Calculated properties

According to DFT (PBEsol), ZrNb2C3 in Immm has a magnetization M of 0.00 μ_B/atom.

According to HSE06 hybrid DFT, Be2C in Fm-3m, #225 has a magnetization M of 0.00 μ_B/atom.